Compound & Case & Functional & Remark & Result \\
\hline
beta-Si$_3$N$_4$ & nearest-neighbor B$_\text{Si}$–Hf$_\text{Si}$ pair, charge -1, C1 but nearly Cs symmetry, local vibrational mode: the 3rd highest of 3, in a phonon gap & r2SCAN & its lab check passed, but had no case like this; may lie within the host's longitudinal optical band & harmonic frequency ω 772 cm^-1; harmonic vibrational frequency with the defect's ¹¹B replaced by ¹⁰B 779 cm^-1; harmonic LVM frequency for ¹⁵N instead of ¹⁴N at one nitrogen located 1.78 Å from the defect boron 767 cm^-1 \\
clean Si0.75Ge0.25(001)-2×1 & band of the rock of SiH2 bonded to two Si (mixed with the motion of the slab's own bonds; torsion of SiH2 bonded to Si; the lower in wavenumber of 2 such; one mode per cell) at the reacting site after the step Si2H6(g) → Si2H5* + H* (at the two atoms of one dimer (bare Si and bare Si)), 2.4 nm² cell & PBEsol & the product may have lower forms; less sure, as it couples to atoms that were held & harmonic frequency ω 325 cm^-1 \\